Simulation summary

Within r2SCAN, LaNi2Ir3 (Cm) is found to have a root mean square Fermi velocity of 2.39 10⁵ m/s, a ħω_p,a of 3.34 eV, a ħω_p,b of 2.69 eV and an ωp,c of 3.25 eV. the BaSrC3(110) surface (P-1) was studied in r²SCAN+rVV10, where its surface energy per unit area equals 0.75 J/m^2. Within r²SCAN+D4, Al(NH3)PO4 (P3) is found to have an exfoliation energy per unit area of 114.6 meV/Å^2. Within r2SCAN, Hf2TiMoC4 (P2/m) is found to have a V/N of 11.3 A^3/atom. Na3Li8CuAl12O24 (R-3m) was studied in HSE06, where its calculated lowest direct bandgap equals 4.16 eV, its calculated density equals 3.65 g cm⁻³ and its formation energy with respect to competing phases equals 15 meV/atom. Within r²SCANh, orthorhombic lanthanum indate (Pnma) is found to have a calculated lowest direct bandgap of 4.33 eV, a calculated band gap in the presence of spin-orbit coupling of 4.33 eV, a calculated density of 7.17 g cm⁻³ and a formation energy with respect to competing phases of -36 meV/atom. Within r2SCAN, anatase hafnium oxide (I41/amd) is found to have a bulk modulus B of 195 GPa. In the lab, HfO2 (PbCl2 type, Pnma) shows a bulk modulus of 340 GPa. Within r2SCAN, Ba3Ti14N21 (P3) is found to have a shear modulus of 51 GPa and a tensile modulus of 138 GPa.